1. Al(N(CH₃)₂)F_ads → Al(N(CH₃)₂)_ads + F_ads on Ni₂Al₃(10-11) (Al termination): rev-vdW-DF2 Al-F bond length in the transition state (breaking bond) 3.31 Å, ν_imag of the transition state (magnitude, slab frozen) 71 cm-1, total net Bader charge of the adsorbed species in the TS geometry -1.29 e, ZPE correction to Ea,fwd -0.02 eV